Within DFT (r2SCAN), an O atom (bonded to 1 In and 3 Zn; 2.34 Å from the defect) at interstitial H (charge -1; as a hydroxyl; nearest metals Zn at 2.4 Å, Zn at 2.5 Å, Zn at 2.5 Å, Zn at 2.5 Å and Zn at 2.6 Å) in amorphous ternary oxide containing indium and zinc in a mole ratio of 1 to 5 (remark: not checked against measurements; a learned potential made the glass; it may ionize in a larger cell; metals trap two of the electrons, and in HSE06 such forms are almost never as stable as charge +1; without the cell's charged background, about 0.2 eV higher per unit of positive charge; with the core hole its sign may differ) is found to have a ΔEB(O 1s, initial state) with respect to the pristine-film O average of 0.15 eV and an initial-state ΔBE(O 1s) vs. the same atom without the defect of -0.15 eV.
An O atom (bonded to 3 Ga; 3.22 Å from the defect) at interstitial H (charge -1; as H on metal; nearest metals Ga at 1.6 Å, Ga at 2.4 Å, Ga at 2.6 Å, Ga at 2.9 Å and Ga at 2.9 Å) in amorphous Ga2O3 (a-Ga2O3) was studied in DFT (r2SCAN) (remark: not checked against measurements; a learned potential made the glass; the structure isn't a minimum in HSE06; usually not the lowest form at this charge; without the cell's charged background, about 0.2 eV higher per unit of positive charge; with the core hole its sign may differ), where its ΔEB(O 1s, initial state) with respect to the pristine-film O average equals -0.18 eV and its initial-state ΔBE(O 1s) vs. the same atom without the defect equals -0.01 eV.
An O atom (bonded to 3 In and 1 Zn; 3.58 Å from the defect) at an O vacancy holding two H (charge 0; as two H on metals; the missing O was bonded to 1 In and 3 Zn; nearest metals Zn at 2.1 Å, Zn at 2.1 Å, Zn at 2.3 Å, In at 2.3 Å and Zn at 3.2 Å) in amorphous ternary oxide containing indium and zinc in a mole ratio of 1 to 3 was studied in DFT (r2SCAN) (remark: not checked against measurements; a learned potential made the glass; with the core hole its sign may differ), where its ΔEB(O 1s, initial state) with respect to the pristine-film O average equals 0.23 eV and its initial-state ΔBE(O 1s) vs. the same atom without the defect equals -0.07 eV.
Within DFT (r2SCAN), an O atom (bonded to 2 In and 2 Zn; 2.93 Å from the defect) at interstitial H (charge -1; as H on metal; nearest metals In at 1.7 Å, In at 2.1 Å, In at 3.1 Å, Ga at 3.2 Å and Ga at 3.4 Å) in amorphous InGaZnO_x (In/Ga/Zn molar ratio 4/1/1) (remark: not checked against measurements; a learned potential made the glass; usually not the lowest form at this charge; without the cell's charged background, about 0.2 eV higher per unit of positive charge; with the core hole its sign may differ) is found to have a ΔEB(O 1s, initial state) with respect to the pristine-film O average of -0.17 eV and an initial-state ΔBE(O 1s) vs. the same atom without the defect of -0.21 eV.
An O atom (bonded to 1 In and 2 Ga; 2.44 Å from the defect) at interstitial H (charge +1; as a hydroxyl; nearest metals Zn at 2.4 Å, Ga at 2.4 Å, In at 2.4 Å, Ga at 2.8 Å and In at 2.8 Å) in amorphous InGaZnO_x (In/Ga/Zn molar ratio 1/2/1) was studied in DFT (r2SCAN) (remark: not checked against measurements; a learned potential made the glass; without the cell's charged background, about 0.2 eV higher per unit of positive charge; with the core hole its sign may differ), where its ΔEB(O 1s, initial state) with respect to the pristine-film O average equals 0.35 eV and its initial-state ΔBE(O 1s) vs. the same atom without the defect equals 0.28 eV.
Within DFT (r2SCAN), an O atom (bonded to 1 Ga and 2 Zn; 3.65 Å from the defect) at interstitial H (charge +1; as a hydroxyl; nearest metals Zn at 2.3 Å, In at 2.5 Å, Zn at 2.8 Å, In at 2.9 Å and Zn at 3.1 Å) in non-crystalline InGaZnO4 formed by cooling at 270 kelvin per picosecond (remark: not checked against measurements; a learned potential made the glass; without the cell's charged background, about 0.2 eV higher per unit of positive charge; with the core hole its sign may differ) is found to have a ΔEB(O 1s, initial state) with respect to the pristine-film O average of -0.09 eV and an initial-state ΔBE(O 1s) vs. the same atom without the defect of 0.01 eV.
Within DFT (r2SCAN), an O atom (bonded to 1 In, 1 Ga and 2 Zn; 2.29 Å from the defect) at interstitial H (charge -1; as H on metal; nearest metals Ga at 1.6 Å, Zn at 2.1 Å, Ga at 2.6 Å, Zn at 2.7 Å and Ga at 3.1 Å) in amorphous In-Ga-Zn oxide (In:Ga:Zn = 1:1:2) (remark: not checked against measurements; a learned potential made the glass; usually not the lowest form at this charge; without the cell's charged background, about 0.2 eV higher per unit of positive charge; with the core hole its sign may differ) is found to have a ΔEB(O 1s, initial state) with respect to the pristine-film O average of -0.24 eV and an initial-state ΔBE(O 1s) vs. the same atom without the defect of -0.18 eV.
Within DFT (r2SCAN), an O atom (bonded to 3 In; to 3 In and 1 Zn without the defect; 1.63 Å from the defect) at interstitial H (charge -1; as a hydroxyl; nearest metals Zn at 2.5 Å, In at 2.6 Å, In at 2.8 Å, In at 2.9 Å and In at 2.9 Å) in amorphous In-Zn oxide (In:Zn = 5:1) (remark: not checked against measurements; a learned potential made the glass; it may ionize in a larger cell; metals trap two of the electrons, and in HSE06 such forms are almost never as stable as charge +1; includes a lasting rearrangement of the glass; without the cell's charged background, about 0.2 eV higher per unit of positive charge; with the core hole its sign may differ) is found to have a ΔEB(O 1s, initial state) with respect to the pristine-film O average of -0.07 eV and an initial-state ΔBE(O 1s) vs. the same atom without the defect of -0.25 eV.
An O atom (neighbours Ga at 1.87 Å (which has 4 O), Ga at 1.91 Å (4 O), In at 2.22 Å (6 O), In at 2.46 Å (6 O); 2.22 Å from the defect) at an O vacancy (charge +2; the missing O was bonded to 1 In and 2 Ga; nearest metals Ga at 2.0 Å, In at 2.1 Å, Ga at 2.3 Å, Zn at 2.7 Å and In at 3.4 Å) in amorphous InGaZnO_x (In/Ga/Zn molar ratio 3/1/1) was studied in DFT (r2SCAN) (remark: not checked against measurements; a learned potential made the glass; without the cell's charged background, about 0.2 eV higher per unit of positive charge; with the core hole its sign may differ), where its ΔEB(O 1s, initial state) with respect to the pristine-film O average equals 0.82 eV and its initial-state ΔBE(O 1s) vs. the same atom without the defect equals 0.62 eV.
An O atom (bonded to 3 Ga; 3.78 Å from the defect) at interstitial H (charge +1; as a hydroxyl; nearest metals Ga at 2.4 Å, In at 2.6 Å, In at 2.9 Å, Zn at 3.0 Å and Ga at 3.1 Å) in amorphous InGaZnO_x (In/Ga/Zn molar ratio 2/3/1) was studied in DFT (r2SCAN) (remark: not checked against measurements; a learned potential made the glass; includes a lasting rearrangement of the glass; without the cell's charged background, about 0.2 eV higher per unit of positive charge; with the core hole its sign may differ), where its ΔEB(O 1s, initial state) with respect to the pristine-film O average equals 0.23 eV and its initial-state ΔBE(O 1s) vs. the same atom without the defect equals 0.27 eV.
An O atom (bonded to 4 Zn; 3.04 Å from the defect) at an O vacancy (charge +2; the missing O was bonded to 2 Ga and 1 Zn; nearest metals Zn at 2.7 Å, Ga at 2.7 Å, Ga at 3.1 Å, Zn at 3.7 Å and Ga at 3.8 Å) in amorphous Ga-Zn oxide (Ga:Zn = 1:1) was studied in DFT (r2SCAN) (remark: not checked against measurements; a learned potential made the glass; without the cell's charged background, about 0.2 eV higher per unit of positive charge; with the core hole its sign may differ), where its ΔEB(O 1s, initial state) with respect to the pristine-film O average equals -0.19 eV and its initial-state ΔBE(O 1s) vs. the same atom without the defect equals 0.00 eV.
Within DFT (r2SCAN), an O atom (bonded to 2 In, 1 Ga and 1 Zn; 3.70 Å from the defect) at an O vacancy (charge +2; the missing O was bonded to 2 In and 2 Ga; nearest metals Ga at 2.3 Å, In at 2.3 Å, Ga at 2.6 Å, In at 2.6 Å and In at 3.4 Å) in amorphous InGaZnO_x (In/Ga/Zn molar ratio 4/2/3) (remark: not checked against measurements; a learned potential made the glass; without the cell's charged background, about 0.2 eV higher per unit of positive charge; with the core hole its sign may differ) is found to have a ΔEB(O 1s, initial state) with respect to the pristine-film O average of -0.32 eV and an initial-state ΔBE(O 1s) vs. the same atom without the defect of 0.10 eV.
Within DFT (r2SCAN), an O atom (bonded to 1 In and 3 Ga; 3.56 Å from the defect) at interstitial H (charge +1; as a hydroxyl; nearest metals Ga at 2.4 Å, In at 2.4 Å, In at 2.7 Å, Zn at 2.8 Å and Zn at 3.0 Å) in amorphous InGaZnO_x (In/Ga/Zn molar ratio 2/1/2) (remark: not checked against measurements; a learned potential made the glass; without the cell's charged background, about 0.2 eV higher per unit of positive charge; with the core hole its sign may differ) is found to have a ΔEB(O 1s, initial state) with respect to the pristine-film O average of 0.57 eV and an initial-state ΔBE(O 1s) vs. the same atom without the defect of 0.18 eV.
Within DFT (r2SCAN), an O atom (bonded to 2 In and 1 Ga; 3.04 Å from the defect) at interstitial H (charge +1; as a hydroxyl; nearest metals In at 2.5 Å, In at 2.6 Å, In at 2.8 Å, In at 2.9 Å and In at 2.9 Å) in amorphous InGaZnO_x (In/Ga/Zn molar ratio 10/1/1) (remark: not checked against measurements; a learned potential made the glass; the structure isn't a minimum in HSE06; includes a lasting rearrangement of the glass; without the cell's charged background, about 0.2 eV higher per unit of positive charge; with the core hole its sign may differ) is found to have a ΔEB(O 1s, initial state) with respect to the pristine-film O average of -0.06 eV and an initial-state ΔBE(O 1s) vs. the same atom without the defect of -0.04 eV.
An O atom (bonded to 1 In, 1 Ga and 1 Zn; 3.11 Å from the defect) at an O vacancy holding one H (charge -1; as H on metal; the missing O was bonded to 1 In and 2 Zn; nearest metals Zn at 1.8 Å, In at 2.1 Å, Zn at 2.8 Å, Zn at 2.8 Å and Zn at 3.0 Å) in amorphous InGaZnO_x (In/Ga/Zn molar ratio 1/3/6) was studied in DFT (r2SCAN) (remark: not checked against measurements; a learned potential made the glass; it may ionize in a larger cell; metals trap two of the electrons, and in HSE06 such forms are almost never as stable as charge +1; without the cell's charged background, about 0.2 eV higher per unit of positive charge; with the core hole its sign may differ), where its ΔEB(O 1s, initial state) with respect to the pristine-film O average equals -0.18 eV and its initial-state ΔBE(O 1s) vs. the same atom without the defect equals -0.09 eV.
An O atom (bonded to 3 In; 3.00 Å from the defect) at an O vacancy (charge 0; the missing O was bonded to 4 In; nearest metals In at 2.0 Å, In at 2.0 Å, In at 2.4 Å, In at 2.7 Å and In at 4.0 Å) in amorphous In2O3 (a-In2O3) was studied in DFT (r2SCAN) (remark: not checked against measurements; a learned potential made the glass; it may ionize in a larger cell; with the core hole its sign may differ), where its ΔEB(O 1s, initial state) with respect to the pristine-film O average equals -0.08 eV and its initial-state ΔBE(O 1s) vs. the same atom without the defect equals 0.10 eV.